Computed values

| Crystal | Method | Remark | Migration barrier of the pair of substitutional Nb and a vacancy on Rh sites (along [001]) [eV] | Migration barrier of the pair of substitutional Nb and a vacancy on Rh sites (along [1-20]) [eV] | Migration barrier of the Nb interstitial or interstitialcy (along [001]) [eV] | Migration barrier of the Nb interstitial or interstitialcy (along [1-20]) [eV] |
|---|---|---|---|---|---|---|
| GB diffusion of Nb in the Σ5 (210)[001] symmetric tilt GB of fcc Rh | DFT-PBEsol | the same calculation in r2SCAN missed its lab check | 1.43 | 1.75 | 1.34 | 1.61 |